First-principles data

- the transition state of the gas-phase silylation Mo(N(CH3)2)4 + SiH4 → Mo(N(CH3)2)3(SiH3) + HN(CH3)2, singlet path: ωB97X-V magnitude of the imaginary frequency 1316 cm-1, Mo-H distance (additional bond between the two reactants) 2.04 Å, Mo-H Mayer bond order (additional bond between the two reactants) 0.19, total Hirshfeld charge on the first reactant's atoms 0.18 e
- the gas-phase protolysis WOCl4 + HI → WOCl3I + HCl: r²SCAN-D4//ωB97X-D3(BJ) (remark: the same calculation in ωB97M-V missed its lab check on transition metals' reaction enthalpies) reaction enthalpy at 298 K 11.5 kJ/mol
- W at the Σ5 (310)[001] symmetric tilt grain boundary in fcc Rh, 1.09 solute atoms per nm²: DFT (PBEsol) (remark: the same calculation in r2SCAN missed its lab check) segregation energy from its most stable site in bulk Rh (negative if bound) (most stable site) -0.22 eV
- Si(OEt)4 adsorbed on hydroxylated wurtzite ZnO(10-10), with 3.0 terminal OH, 3.0 bridging OH and 3.0 H2O per nm², coverage 0.75 per nm², intact: r²SCAN+rVV10 shortest hydrogen bond (O-H···O, from the surface's H to the acceptor) 1.88 Å
- otherwise H-covered Si(001)-2×1, band of the rock of SiH2 bonded to Ge and Si (mixed with the rock of SiH3 bonded to Si; motion of the slab's own bonds; one mode per cell) at the reacting site after the step Si2H6(g) → Si2H5* + H* (at the two atoms of one dimer (bare Si and bare Ge)), 2.4 nm² cell: r²SCAN+rVV10 (remark: the product may have lower forms; less sure, as it couples to atoms that were held) share of the named motion in the band 40 %
- reaction NbCp2* → Nb(cyclo[CCHCHCHCH])(Cp)* + H* on Si-terminated NbSi2(10-12): r²SCAN+rVV10//rev-vdW-DF2 (remark: this method puts whole depositions too far uphill) reaction energy (each species adsorbed separately) -0.79 eV
- Mo3Al intermetallic (#223), Al interstitial (Al_i), Al-Mo dumbbell on Mo's site, oriented about ⟨011⟩: r2SCAN meta-GGA relaxation volume (128-site supercell) 22.6 Å³, Bader charge of the interstitial Al atom 0.89 e
- atomic O on O-precovered Ir(211) (7.7 O/nm²), 1.82 nm² cell: rev-vdW-DF2 (remark: this method missed its lab check on clean surfaces; the clean surface's cell may differ in width) change in adsorption energy from the clean surface (positive if weaker) 1.28 eV